DFT results

Within r2SCAN+rVV10, vacancy–substitutional complex V_S–Zr_Mo in a freestanding 2H-MoS₂ sheet (remark: such values missed their lab check) is found to have an E(+1/0) - E_VBM of -0.22 eV, an E_CBM - E(+1/0) of 1.99 eV, a (+1/0) transition level referenced to vacuum of -6.38 eV, an E(0/−1) - E_VBM of 0.73 eV, an E_CBM - E(0/−1) of 1.03 eV and a (0/-1) transition level referenced to vacuum of -5.43 eV.
Ti adatom on a freestanding GaS monolayer was studied in HSE (remark: such values missed their lab check), where its E(+2/+1) - E_VBM equals 0.66 eV, its E_CBM - E(+2/+1) equals 2.58 eV, its (+2/+1) transition level referenced to vacuum equals -6.12 eV, its E(+1/0) - E_VBM equals 1.65 eV, its E_CBM - E(+1/0) equals 1.59 eV and its (+1/0) transition level referenced to vacuum equals -5.13 eV.
Cr on Zr's site in HfZrO4 [P21] (an ordered alloy) was studied in HSE (remark: a charge may not be stable; less sure for a partly filled d or f shell; the host's gap may be too narrow; this method missed its lab check), where its E(−1/−2) - E_VBM equals 4.22 eV and its E_CBM - E(−1/−2) equals 1.53 eV.
In the lab, Si (Fd-3m) shows a defect level below the conduction band of 0.35 eV (single crystal, for Re, donor, DLTS) and a defect level below the conduction band of 0.07 eV (single crystal, for Re, acceptor, DLTS). A Re_{Si} center in Si-I was studied in r2SCAN with HSE06 band edges (remark: spin-orbit coupling matters here, and is left out; less sure for a partly filled d or f shell), where its E(+1/0) - E_VBM equals 0.13 eV, its E_CBM - E(+1/0) equals 1.01 eV, its E(0/−1) - E_VBM equals 0.48 eV and its E_CBM - E(0/−1) equals 0.66 eV.
Within G0W0@r2SCAN + r2SCAN relaxation energies, interstitial Ni in wurtzite GaN [P63mc] (remark: a lower state may be missing; less sure for a partly filled d or f shell; the host's gap may be too narrow; not converged with the cell's size; not checked against measurements) is found to have an E(+1/0) - E_VBM of 2.44 eV.
Within G0W0@r2SCAN + r2SCAN relaxation energies, a Pd_{Si} center in zinc-blende Ge₀.₅Si₀.₅ [F-43m, no. 216] (remark: less sure for a partly filled d or f shell; not converged with the cell's size; not checked against measurements) is found to have an E(0/−1) - E_VBM of 0.81 eV.
Within HSE, a W_{Si} center in 4H-SiC (k configuration on the Si sublattice, M(q = +2) = 0 μ_B, M(q = +1) = 1 μ_B) is found to have an E(+2/+1) - E_VBM of 1.03 eV and an E_CBM - E(+2/+1) of 2.11 eV.
A Pᵢ center in 2H-WSe₂ was studied in r2SCAN+rVV10 with HSE06 band edges (remark: a lower state may be missing; a charge may not be stable), where its E(+1/0) - E_VBM equals 0.07 eV, its E_CBM - E(+1/0) equals 1.43 eV, its E(0/−1) - E_VBM equals 0.22 eV and its E_CBM - E(0/−1) equals 1.28 eV.
An Os_{Si} center in beta-Si₃N₄ (overall spin moment 1 μB when the defect charge is +1, 0 μB when it is 0) was studied in DD-r2SCAN, where its E(+1/0) - E_VBM equals 2.02 eV and its E_CBM - E(+1/0) equals 4.93 eV.
substrate-free 1L 2H-MoSe₂ with one Si adatom was studied in HSE (remark: the same atoms are lower as another defect; such values missed their lab check), where its E(+1/0) - E_VBM equals 0.94 eV, its E_CBM - E(+1/0) equals 1.04 eV and its (+1/0) transition level referenced to vacuum equals -4.79 eV.
A Rh_{Hf} center in monoclinic HfO₂ [P2₁/c, no. 14] (overall spin moment 1 μB when the defect charge is 0, 0 μB when it is -1) was studied in HSE, where its E(0/−1) - E_VBM equals 1.80 eV and its E_CBM - E(0/−1) equals 3.92 eV.
phosphorus atom replacing tin in a free-standing 1T-SnS₂ monolayer was studied in rev-vdW-DF2 (remark: such values missed their lab check), where its E(+2/+1) - E_VBM equals -0.83 eV, its E_CBM - E(+2/+1) equals 2.31 eV, its (+2/+1) transition level referenced to vacuum equals -7.77 eV, its E(+1/0) - E_VBM equals 0.73 eV, its E_CBM - E(+1/0) equals 0.76 eV and its (+1/0) transition level referenced to vacuum equals -6.22 eV.
N on C's site next to N on C's site in C [Fd-3m] (in its lowest form at each charge) was studied in DD-r2SCAN, where its E(+1/0) - E_VBM equals 1.42 eV, its pressure coefficient of the energy separation from the VBM up to the (+1/0) level equals 3 meV/GPa and its pressure coefficient of E_C − ε(+1/0) equals 3 meV/GPa.
Within HSE, interstitial oxygen in amorphous gallium zinc oxide (Ga:Zn = 1:5) (site hosting a peroxide anion at net defect charge 0, cation–O distances 1.94 Å (Ga), 2.05 and 2.23 Å (both Zn) for one atom, 1.97 and 2.14 Å (both Zn) for the other) (remark: a learned potential made the glass; not checked against measurements, and a related check on crystals missed; one site in one model) is found to have an E(0/−2) - E_VBM of 1.39 eV.
The Sn_{Si}–Mg_{Si} complex in low quartz (SiO₂) (overall spin moment 1 μB when the defect charge is +1, 0 μB when it is 0) was studied in HSE (remark: it has rearranged away from the named sites; the same atoms are lower as another defect), where its E(+1/0) - E_VBM equals 1.61 eV and its E_CBM - E(+1/0) equals 6.21 eV.
A vacancy of Al next to interstitial H in wurtzite AlN [P63mc] (in its lowest form at each charge) was studied in HSE (remark: the spin is unsure; not checked against measurements), where its E(0/−1) - E_VBM equals 1.87 eV, its pressure coefficient of the energy separation from the VBM up to the (0/-1) level equals -4 meV/GPa and its pressure coefficient of E_C − ε(0/-1) equals 47 meV/GPa.
Within rev-vdW-DF2, a freestanding β-phase ZrNCl monolayer with one N atom replaced by C (remark: one charge is never the lowest in HSE06 (negative U); such values missed their lab check) is found to have an E(+1/0) - E_VBM of 0.88 eV, an E_CBM - E(+1/0) of 1.03 eV, a (+1/0) transition level referenced to vacuum of -6.00 eV, an E(0/−1) - E_VBM of 0.75 eV, an E_CBM - E(0/−1) of 1.16 eV and a (0/-1) transition level referenced to vacuum of -6.13 eV.
Within HSE, a Re_{Zr} center in tetragonal ZrO₂ (remark: spin-orbit coupling matters here, and is left out; less sure for a partly filled d or f shell; the host's gap may be too narrow) is found to have an E(+3/+2) - E_VBM of 2.26 eV, an E_CBM - E(+3/+2) of 3.47 eV, an E(+2/+1) - E_VBM of 2.83 eV, an E_CBM - E(+2/+1) of 2.91 eV, an E(+1/0) - E_VBM of 3.89 eV and an E_CBM - E(+1/0) of 1.85 eV.
Within HSE06 on r2SCAN geometries, an extra Al atom in amorphous CaMgSi2O6 (mean over cells' lowest sites) (remark: not checked against measurements; a learned potential made the glass; charge or spin leaves the guest in some cells) is found to have an E(+1/0) - E_VBM of 5.01 eV.
Within HSE, Si substitutional at the In site of freestanding single-layer InSe (remark: a shallow level, mostly set by the cell's size; depends on the cell's size; such values missed their lab check) is found to have an E(+1/0) - E_VBM of 1.86 eV, an E_CBM - E(+1/0) of 0.41 eV and a (+1/0) transition level referenced to vacuum of -4.57 eV.
Within r2SCAN with HSE06 band edges + a hydrogenic model with r2SCAN's band mass, a Si_{O} center in anatase TiO₂ [I4₁/amd, no. 141] (remark: a charge may not be stable; the host's gap is unsure) is found to have an E(+4/+3) - E_VBM of 3.56 eV and an E_CBM - E(+4/+3) of 0.07 eV.
single F adatom on a freestanding 1T-HfS₂ monolayer was studied in r2SCAN+rVV10 (remark: the same atoms are lower as another defect; such values missed their lab check), where its E(+1/−1) - E_VBM equals 0.03 eV, its E_CBM - E(+1/−1) equals 1.59 eV and its (+1/-1) transition level referenced to vacuum equals -6.67 eV.
an interstitial Mg atom in OSG (SiCOH) with two methyl groups per three Si atoms (cell average, taking the minimum-energy configuration from each cell) was studied in r²SCAN (remark: not checked against measurements; the glass is a bond-switching model), where its E(+2/0) - E_VBM equals 3.39 eV.
A Bi_{In} center in zinc-blende InAs [F-43m, no. 216] was studied in HSE (remark: spin-orbit coupling matters here, and is left out; a charge may not be stable; a lower state may be missing; this method missed its lab check), where its E(+2/+1) - E_VBM equals 0.17 eV and its E_CBM - E(+2/+1) equals 0.26 eV.
a pair of adjacent Te vacancies in the same atomic plane of a freestanding 2H-MoTe₂ monolayer was studied in r2SCAN+rVV10+SOC (remark: such values missed their lab check), where its E(−1/−2) - E_VBM equals 1.25 eV, its E_CBM - E(−1/−2) equals -0.21 eV and its (-1/-2) transition level referenced to vacuum equals -3.69 eV.
Within DD-RSH-CAM, interstitial B in Si2ON2 [Cmc21] (remark: a lower state may be missing; the host's gap may be too wide; this method missed its lab check) is found to have an E(0/−1) - E_VBM of 4.28 eV, an E_CBM - E(0/−1) of 3.82 eV, an E(−1/−2) - E_VBM of 6.33 eV and an E_CBM - E(−1/−2) of 1.78 eV.
Within dielectric-dependent range-separated hybrid r2SCAN, substitutional Hf on the W site in freestanding 2H-WS₂ monolayer (remark: such values missed their lab check) is found to have an E(0/−1) - E_VBM of 1.15 eV, an E_CBM - E(0/−1) of 1.77 eV, a (0/-1) transition level referenced to vacuum of -5.28 eV, an E(−1/−2) - E_VBM of 2.19 eV, an E_CBM - E(−1/−2) of 0.74 eV and a (-1/-2) transition level referenced to vacuum of -4.24 eV.
interstitial oxygen in amorphous InGaZnO₄ quenched at 270 K/ps (peroxide dumbbell when relaxed at charge 0, O–Zn 1.94/1.98 Å at one end, O–Zn 1.93 Å and O–In 2.15 Å at the other) was studied in r²SCAN (remark: a learned potential made the glass; not checked against measurements, and a related check on crystals missed; one site in one model), where its E(0/−2) - E_VBM equals 0.65 eV.
An Asᵢ center in hexagonal BN was studied in G0W0@r2SCAN + r2SCAN+rVV10 relaxation energies (remark: a lower state may be missing; the host's gap may be too narrow; not converged with the cell's size; not checked against measurements), where its E(0/−1) - E_VBM equals 3.64 eV and its E(−1/−2) - E_VBM equals 5.63 eV.
Within HSE, a vacancy of Se beside a vacancy of Se across the layer in free-standing monolayer SnSe (puckered) (remark: one charge is never the lowest in HSE06 (negative U); such values missed their lab check) is found to have an E(+1/0) - E_VBM of 0.39 eV, an E_CBM - E(+1/0) of 1.21 eV and a (+1/0) transition level referenced to vacuum of -4.38 eV.
Interstitial Ru in HfSiO4 [I41/amd] was studied in HSE (remark: a lower state may be missing; less sure for a partly filled d or f shell; the host's gap may be too narrow; this method missed its lab check), where its E(+1/0) - E_VBM equals 4.27 eV, its E_CBM - E(+1/0) equals 2.95 eV, its E(0/−2) - E_VBM equals 5.23 eV and its E_CBM - E(0/−2) equals 1.99 eV.
A Zn_{Cu} center in Cu₂O [Pn-3m, no. 224] was studied in HSE (remark: spin-orbit coupling matters here, and is left out; a charge may not be stable; this method missed its lab check), where its E(0/−1) - E_VBM equals 1.92 eV and its E_CBM - E(0/−1) equals 0.11 eV.